Computed values

HISS predicts that HfOS in P213 has a theoretical electronic band gap at the HISS level of 4.57 eV and a theoretical E_g^dir − E_g (HISS) of 0.82 eV.

HISS gives tetragonal ordered Mg0.5Cd0.25Zn0.25O in I-42m a theoretical electronic band gap at the HISS level of 3.87 eV and a theoretical E_g^dir − E_g (HISS) of 0.00 eV.